Simulation summary

HISS gives the H–P complex (H_i–P_Si) in low quartz (SiO2) (total magnetization (μB): 0 for q = 0, 1 for q = -1) (remark: one charge is never the lowest (negative U); one vibration describes it poorly; from an extrapolated curve; such values missed their lab check) an electron–phonon coupling strength (Huang–Rhys factor) in charge state -1, from the geometry of charge state 0 of 100.